OsTb4Cl4 (space group C2/c, No. 15) was studied in r2SCAN+rVV10, where its electron effective mass mn* (density of states) equals 5.5 m0, its NC (300 K) equals 3.2e+20 per cm³, its E_CB2 − E_CB1 equals 0.00 eV, its mh* equals 1.7 m0, its m*_DOS,h equals 4.1 m0 and its effective density of states in the valence band at 300 K equals 2.1e+20 per cm³.
SnCr2Tl2S6 (space group P-31m, No. 162) was studied in r²SCAN, where its net magnetic moment μ equals 0.0 μ_B/atom.
Within r2SCAN+rVV10, AuI2 (space group C2/m, No. 12) is found to have a density of states at the Fermi level with spin-orbit coupling of 0.60 per eV per atom.
Ti3Zn2O8 (space group R-3m, No. 166) was studied in r²SCAN, where its pressure coefficient of the band gap dE_g/dP equals 16.6 meV/GPa, its calculated derivative of the band gap with respect to ln V equals -2.47 eV and its hydrostatic bulk modulus equals 149 GPa.
Cu3NiSr2Ge4 (space group P-4m2, No. 115) was studied in r²SCAN, where its modulus of rigidity equals 39.8 GPa, its Young modulus equals 103 GPa, its ν equals 0.29, its ρ equals 6.54 g/cm^3, its hydrostatic bulk modulus equals 82.2 GPa and its AU equals 0.14.
Within r²SCAN, YCeSeS (space group R3m, No. 160) is found to have a heat of formation of -2.2 eV atom⁻¹.
Within r2SCAN+U, NpGaAcO6 (space group P312, No. 149) is found to have a heat of formation of -3.0 eV atom⁻¹.
GaNiMn2N (space group P4/mmm, No. 123) was studied in r²SCAN, where its modulus of rigidity equals 64.0 GPa, its Young modulus equals 167 GPa, its ν equals 0.31, its ρ equals 7.17 g/cm^3, its hydrostatic bulk modulus equals 145 GPa and its AU equals 0.48.
Within r2SCAN+rVV10, Sn3Te2S (space group Immm, No. 71) is found to have a bulk modulus B0 of 50 GPa.
Within r²SCAN, In2PtBa6O (space group Fm-3m, No. 225) is found to have a calculated Eg^SOC of 0.00 eV.
CrPSeS3 (space group C2/m, No. 12) was studied in r2SCAN+rVV10, where its in-plane me* equals 0.80 m0, its electron effective mass mn* (density of states) equals 1.5 m0, its NC (300 K) equals 4.5e+19 per cm³, its energy separation to the next conduction band of the same spin equals 0.21 eV, its mh* equals 2.5 m0 and its hole effective mass parallel to the layers equals 1.7 m0.
Al2NiEr (space group Cmcm, No. 63) was studied in r²SCAN, where its number of 5d electrons per erbium atom in filled states equals 2.2, its occupied Er 5d band center relative to the Fermi level equals -2.31 eV, its number of 3d electrons per nickel atom in filled states equals 8.9, its occupied Ni 3d band center relative to the Fermi level equals -2.20 eV, its number of 3p electrons per aluminum atom in filled states equals 2.3 and its occupied Al 3p band center relative to the Fermi level equals -2.92 eV.
Within r²SCAN, NbRhIr4 (space group Cmmm) is found to have a reflectivity (450 nm) of 65 %, a reflectivity (550 nm) of 66 %, a reflectivity (633 nm) of 68 % and a reflectivity (650 nm) of 68 %.
IrScLa (space group P4/nmm, No. 129) was studied in r²SCAN, where its DOS at EF equals 1.08 per eV per atom.
Within r²SCAN, CuRh2Zr3 (space group P4/mmm, No. 123) is found to have an interband contribution to ε2 at 3 eV of 8.2 and an interband contribution to ε2 at 5 eV of 12.
PtPdCuS4 (space group Imma, No. 74) was studied in r²SCAN, where its atomic volume equals 18 Å^3/atom.